Computed values

crystal, space group, case, method, remark, result, experiment
the reaction SiFCH3* → CH3* + SiF* on Si-terminated TaSi2(10-12), -, -, r2SCAN+rVV10//rev-vdW-DF2, not checked against measurements, "reaction energy E_rxn, non-interacting separate adsorbates -0.39 eV", -
clean (100)-oriented TiN surface, -, "MoCl5 adsorbed on a full inhibitor layer of 1-hexyne (bound by BuCCH → C6H9* + ½ H2; 5.6 per nm²), less one molecule per cell,, in-plane cell area 1.78 nm²", r2SCAN+rVV10, "the adsorbed precursor is ionized, so this holds only at about one per cell", "closest Cl···H contact, Cl of the molecule to H of an inhibitor 2.76 Å; Mo height of the precursor above the pristine layer's top heavy atom 0.9 Å; total Bader charge of the adsorbed molecule -0.70 e", -
amorphous InGaO_x (In/Ga = 2/1), -, "In atom (bonded to 6 O; 3.07 Å from the defect) at interstitial H (charge -1; as a hydroxyl; nearest metals In at 2.4 Å, In at 2.6 Å, In at 2.7 Å, In at 2.8 Å and Ga at 3.1 Å)", DFT (r2SCAN), "not checked against measurements; a learned potential made the glass; metals trap two of the electrons, and in HSE06 such forms are almost never as stable as charge +1; without the cell's charged background, about 0.2 eV higher per unit of positive charge; with the core hole its sign may differ", initial-state In 1s core-level binding energy shift relative to the In average in the defect-free film -0.04 eV; initial-state In 1s core-level binding energy shift relative to the same atom in the defect-free structure -0.06 eV, -
amorphous Ga-Zn oxide (Ga:Zn = 1:5), -, "Zn atom (bonded to 4 O; 3.99 Å from the defect) at an O vacancy holding two H (charge 0; as two H on metals; the missing O was bonded to 2 Ga and 1 Zn; nearest metals Ga at 1.7 Å, Zn at 1.9 Å, Ga at 2.9 Å, Zn at 3.4 Å and Zn at 3.6 Å)", DFT (r2SCAN), not checked against measurements; a learned potential made the glass; includes a lasting rearrangement of the glass; with the core hole its sign may differ, initial-state Zn 1s core-level binding energy shift relative to the Zn average in the defect-free film -0.55 eV; initial-state Zn 1s core-level binding energy shift relative to the same atom in the defect-free structure -0.31 eV, -
"a C dangling bond (backed by three Si, a C adatom over a second-layer C) near the interface of nitrided SiO2 on the polar faces of 4H-SiC", -, "0.5 Å into the amorphous SiO2 from interface 1, the Si face, (0001), of 4H-SiC against nitrided SiO2, total charge +1, reaction: C-H + H on an anion → bare C + H2", hybrid DFT (HSE06), one path at one site in one model; the bonds that change differ from those named; an end point may not be fully relaxed; the path dips below its start; the reactants have a lower arrangement; this method missed its lab check, "energy of the initial state relative to the neutral dangling bond alone, H2 in the gas and a hole at the valence edge of 4H-SiC -2.81 eV", -
SiO2(101) (α-cristobalite) with 4.9 F nm⁻², -, "ligand transfer F* + GeCl4 → Cl* + GeFCl3, which hands Cl to a top Si atom (originally bonded to 3 O and 1 F), 1.63 nm² slab cell", ωB97M-V//r2SCAN+rVV10, r2SCAN+rVV10 missed its lab check on barriers, "activation barrier relative to the adsorbed state 2.13 eV; transition-state energy vs. reactants at infinite separation 1.73 eV; barrier for the reverse step, starting from the adsorbed products 1.42 eV; largest cumulative energy rise from any state to a later one on the reaction and desorption pathway 2.13 eV", -
2×1-reconstructed Si(100) slab with both atoms of every dimer singly Cl-terminated, -, "N atom (bonded to 2 Si of the surface) of reacted NF3 (split into N (on Si) and 3 × F (on Si)), adsorption density 0.85 nm⁻²", r2SCAN ΔSCF on r2SCAN+rVV10 geometries, other products may be lower, N 1s XPS binding energy referred to the vacuum level of the surface before adsorption and calibrated to a single measured peak 401.29 eV, -
gas-phase reaction e + Mn(OH)(CO)3 → OH⁺ + Mn(CO)3 + 2e, -, -, PBE0-D3(BJ)//ωB97X-D3(BJ), not checked against measurements; the double hybrid and the other functionals disagree, 0 K thermochemical threshold energy 16.85 eV, -
"MoS2 (5 ML, AbA BcB AbA BaB AcA stacking)", -, "site letters run upward through the stack, cations lowercase and anions uppercase", rev-vdW-DF2 with spin-orbit coupling, not checked against measurements, conduction band minimum at 0.53 of the way along Γ–K relative to the top vacuum level -4.642 eV; proportion of the conduction-band-edge state localised in layer 1 from the bottom 8 %; proportion of the conduction-band-edge state localised in layer 2 from the bottom 19 %; proportion of the conduction-band-edge state localised in layer 3 from the bottom 42 %; proportion of the conduction-band-edge state localised in layer 4 from the bottom 26 %; proportion of the conduction-band-edge state localised in layer 5 from the bottom 6 %, -
"InGaZnO4 (amorphous, low density, 5.53 g/cm³)", -, "Zn atom (with a share of the trapped electrons; neighbours O at 1.96 and 2.01 Å; nearest metal Ga at 2.51 Å; 1.53 Å from the defect) at an O vacancy (charge 0; the missing O was bonded to 1 In, 2 Ga and 1 Zn; nearest metals Zn at 1.5 Å, Ga at 1.7 Å, Ga at 2.3 Å, In at 2.4 Å and Ga at 3.7 Å)", LAK ΔSCF on r2SCAN geometries, not checked against measurements; a learned potential made the glass, "E_B(Zn 2p) − ⟨E_B(Zn 2p, defect-free film)⟩ 0.18 eV", -
baddeleyite-type hafnium oxide, -, "C–C defect pair (C(O)–C(O)), charge -1, spin 1/2, on the O site with 4 Hf at a mean 2.20 Å and the O site with 3 Hf at a mean 2.08 Å, about C1 symmetry, nucleus: Hf with 6 O at 2.10 to 2.20 Å and 1 C at 2.35 Å, 2.93 Å from the atom with the most spin", PBEsol on HSE06 geometries, -, Voronoi spin population of the atom 0.060 electrons, -
"amorphous multicomponent oxide with In, Ga and Zn cations in a mole ratio of 2:2:1", -, "O atom (of a hydroxyl; neighbours Ga at 1.90 Å (which has 4 O), In at 2.26 Å (5 O); H at 0.975 Å; 0.97 Å from the defect) at interstitial H (charge -1; as a hydroxyl; nearest metals Ga at 2.3 Å, Ga at 2.8 Å, In at 2.9 Å, Zn at 2.9 Å and In at 3.3 Å)", LAK on r2SCAN geometries, "such values missed their lab check; a learned potential made the glass; metals trap two of the electrons, and in HSE06 such forms are almost never as stable as charge +1; includes a lasting rearrangement of the glass", ¹⁷O NMR quadrupolar coupling parameter C_Q 6.97 MHz; EFG asymmetry parameter η 0.81, -
a 5-atom Pt cluster on Pt(111), -, lowest flat-lying form, r2SCAN+rVV10, -, "d_min(Pt-Pt) in the cluster 2.57 Å; nearest-neighbor distance to a surface Pt atom 2.59 Å; sum of the Bader charges of the cluster atoms -0.17 e; μ_spin(cluster), Hirshfeld 0.9 μB; cluster–support adhesion energy, E_adh (gas-phase cluster fixed in the adsorbed geometry as reference, positive for binding) 12.52 eV", -
"amorphous multicomponent oxide with In, Ga and Zn cations in a mole ratio of 1:1:2", -, "Ga atom (bonded to 5 O at 1.89 to 2.08 Å), quenched, defect-free, sample ID 2", LAK on r2SCAN geometries, such values missed their lab check; a learned potential made the glass, ⁷¹Ga quadrupole coupling constant (C_Q) -11.3 MHz, -
rutile tin dioxide, -, "substitutional Li impurity at the Sn site, defect charge -3, concentration 1e20 cm⁻³, carrier-phonon scattering not included", r2SCAN + T-matrix and Boltzmann transport, this method missed its lab check on dopants that give free carriers; the defect's scattering is probably a little low, in-plane (⊥ c) lattice thermal conductivity at 300 K 27.2 W m-1 K-1; c-axis lattice thermal conductivity κ_L at 300 K 36.6 W m-1 K-1, -
"amorphous multicomponent oxide with In, Ga and Zn cations in a mole ratio of 5:1:6", -, "O atom (bonded to 1 Ga and 3 Zn at 1.88 to 2.18 Å), quenched, defect-free, sample ID 1", LAK on r2SCAN geometries, such values missed their lab check; a learned potential made the glass, ¹⁷O NMR quadrupolar coupling parameter C_Q -3.16 MHz, -
"amorphous multicomponent oxide with In, Ga and Zn cations in a mole ratio of 1:1:4", -, "Zn atom (bonded to 4 O; 3.82 Å from the defect) at an O vacancy holding two H (charge 0; as two H on metals; the missing O was bonded to 4 Zn; nearest metals Zn at 1.9 Å, Zn at 2.0 Å, Zn at 2.1 Å, Zn at 2.1 Å and Zn at 3.7 Å)", DFT (r2SCAN), not checked against measurements; a learned potential made the glass; includes a lasting rearrangement of the glass; with the core hole its sign may differ, initial-state Zn 1s core-level binding energy shift relative to the Zn average in the defect-free film 0.10 eV; initial-state Zn 1s core-level binding energy shift relative to the same atom in the defect-free structure 0.17 eV, -
reaction Ir(acac)(CO)2(g) + 12 N2O(g) → Ir(s) + 7 CO2(g) + 3/2 H2(g) + 12 N2(g) + 2 H2O(g), -, acac: acetylacetonate, optB88-vdW//rev-vdW-DF2, "this method missed its lab check, putting depositions too far uphill", ΔE_el for the reaction -29.18 eV; Gibbs free energy of reaction at 200 °C and 1 bar partial pressure of each gas -36.38 eV; Gibbs free energy of reaction at 300 °C and 1 bar partial pressure of each gas -37.70 eV; Gibbs free energy of reaction at 400 °C and 1 bar partial pressure of each gas -39.05 eV, -
gaseous RuS3, -, name: ruthenium trisulfide, CCSD(T)//ωB97X-D3(BJ), not checked against measurements; spin-contaminated, vertical ionization energy 9.58 eV, -
the gas-phase reaction Al(CH3CH(CH2)CH3)2(N(CH3)2) → Al(CH3CH(CH2)CH3)2 + N(CH3)2, -, -, r2SCAN-D4//PBE0-D3(BJ), not checked against measurements, reaction enthalpy at 298 K 368.4 kJ/mol, -
reaction LiI⁺(g) → Li⁺(g) + I(g), -, -, ωB97M-V//ωB97X-D3(BJ), not checked against measurements, dissociation energy at 0 K 0.68 eV, -
gas-phase dissociative ionization e⁻ + SiCl(OMe) → SiCl + OCH3⁺ (rearranged) + 2 e⁻, -, -, ωB97M-V//ωB97X-D3(BJ), not checked against measurements, 0 K thermochemical threshold energy 12.00 eV, -
gas-phase reaction PH2(vinyl) → PH2 + vinyl, -, -, r2SCAN-D4//PBE0-D3(BJ), not checked against measurements, BDE_298 312.5 kJ/mol, -
gaseous ZnEt2(py), -, name: diethyl(pyridine)zinc, binary-encounter-Bethe (BEB) theory on Hartree-Fock orbitals with an ωB97M-V threshold, not checked against measurements, "σ_ion (total, electron impact, 50 eV) 24.5 Å²; σ_ion (total, electron impact, 70 eV) 26.1 Å²; σ_ion (total, electron impact, 100 eV) 25.6 Å²; σ_ion (total, electron impact, 200 eV) 20.7 Å²; σ_ion (total, electron impact, 500 eV) 12.5 Å²; σ_ion (total, electron impact, 1000 eV) 7.72 Å²", -
otherwise H-covered 4H-SiC(0001), -, "reaction H(g) + F* → HF(g) (abstraction by a radical) at a surface Si atom, a neighbouring Si bears H, 0.98 nm² cell", rev-vdW-DF2//r2SCAN+rVV10, not checked against measurements, "precursor-state adsorption energy before reaction (negative = bound) -0.06 eV; energy of the separated products relative to the separated reactants 0.44 eV; product-complex energy relative to the separated reactants (products adsorbed, not yet desorbed) 0.32 eV; product desorption energy 0.11 eV", -
gas-phase dissociative electron attachment e⁻ + AlHMeCl → AlHMe⁻ + Cl, -, -, r2SCAN-D4//ωB97X-D3(BJ), not checked against measurements, 0 K thermochemical threshold energy 4.36 eV, -
gas-phase dissociative electron attachment e⁻ + PH2(iPr) → PH2⁻ + iPr, -, -, B2GP-PLYP-D3(BJ)//ωB97X-D3(BJ), not checked against measurements, 0 K thermochemical threshold energy 1.64 eV, -
aqueous cleavage of the Si-Si bond of Si(BH3⁻)(SiH3)(OH)-SiH3 (a cluster model of silicon with boron) by HF2⁻, -, "3 more waters included explicitly, 1 mol dm⁻³ etchant, proceeds directly with no adduct", r2SCAN-D4/SMD//B3LYP-D4, this method missed its lab check; the change with temperature is unreliable; continuum solvation is poor at so high a charge, log10(k_Eyring/s⁻¹) per bond at 80 °C with 1 mol/L etchant -1.7, -
T-phase (P42/nmc) HfO2 (101) film with 6 layers of metal ions and vacuum on both sides, -, "indexed on a 3.6 × 3.6 × 5.2 Å cell, bare, doped with 1 Ta for Hf and 1 N for O per 45 Å² cell, dopants in the middle layers", PBEsol on r2SCAN+rVV10 geometries, not checked against measurements; the doped film is only metastable, solution energy (taking up monoclinic TaON and giving off monoclinic HfO2) 0.665 eV per Ta; doping-induced change in vacuum-level offset (absolute value) 0.02 eV, -
rhodium trifluoride, "R-3c, No. 167", -, RPBE//rev-vdW-DF2, not checked against measurements, heat of formation -1.41 eV per atom, formation enthalpy = -143.6 kcal/mol (298 K)
180° polarization domain wall on (10-10) in wurtzite-structure CdS, -, "zigzag inversion domain boundary of IDB* type, (0001) biaxial strain of -3%", r2SCAN+rVV10, this method missed its lab check, expansion across the domain wall 11 pm, -
"ZnO, layered hexagonal, buckling suppressed by constraint, cation-site dopants Li (16.7%) and B (16.7%)", -, "zero pressure, one Zn32Li8B8O48 SQS", r2SCAN+rVV10, the same calculation in HSE06 missed its lab check, theoretical band gap E_g (counting any defect levels) 1.60 eV, -